DFT results

Ba₄Cu₂O₄IClBr₂ in Amm2, No. 38 / DFT (PBEsol) (remark: doubtful: it relaxed to a cell whose proportions differ from the given one's by over 8%) / volume 22.8 Å³ per atom
NaAgPbSe₂ in P2/c, No. 13 / BEEF-vdW / volume 29.1 Å³ per atom
Sc₆RuTe₂ in P6̄2m, No. 189 / DFT (PBEsol) / volume 21.3 Å³ per atom
In₄AlP₂As₃ in Cm, No. 8 / PET-OMAD-S (machine-learned potential) / volume 25.9 Å³ per atom
PdFe5Pt in Cm / SevenNet-0 (machine-learned potential) / volume 12.8 Å³ per atom
CaMg₃Nb₂N₆ in P1, No. 1 / optB88-vdW / volume 13.4 Å³ per atom
Pd4Au4Bi in C2/m / DFT (PBEsol) / volume 16.7 Å³ per atom
V₃AgS₆ in R3̄, No. 148 / r2SCAN meta-GGA / volume 18.3 Å³ per atom
Cd₂ZnTe₃ in Cc, No. 9 / DFT (PBEsol) / volume 31.9 Å³ per atom
Hf₂AgAuCu₈ in P4̄m2, No. 115 / r2SCAN meta-GGA / volume 13.6 Å³ per atom
PbHgS2 in P3m1 / DFT (PBEsol) / volume 26.0 Å³ per atom
Mg₄SeSTe₂ in I4̄, No. 82 / r2SCAN meta-GGA / volume 28.6 Å³ per atom
Pb₂GeO₄ in Fddd, No. 70 / BEEF-vdW / volume 17.3 Å³ per atom
CsHg2TlTe2Se2 in C2 / PET-MAD-S 1.6+D3(BJ) (machine-learned potential) / volume 37.6 Å³ per atom
Hf₂AlN in R3̄m, No. 166 / r2SCAN meta-GGA / volume 15.7 Å³ per atom
RaCa₂As₂ in P3̄m1, No. 164 / r2SCAN meta-GGA / volume 34.3 Å³ per atom